Calculated properties

Al2O3 on In0.5Ga0.5As(001) with As termination, mean line of the regular As atoms inside the In0.5Ga0.5As in a stack by PBEsol ΔSCF on HSE06 geometries (remark: one small model of the interface; the alloy is an ordered stand-in) -> offset of the In0.5Ga0.5As-VBM-referenced As 3d binding energy from the vacuum-referenced value for AsH3 vapor -8.05 eV
AlAs coherently grown on (001)-oriented GaAs, mean line of the regular As atoms inside the GaAs in a stack by PBEsol ΔSCF on HSE06 geometries (remark: one small model of the interface) -> offset of the GaAs-VBM-referenced As 3d binding energy from the vacuum-referenced value for AsH3 vapor -7.93 eV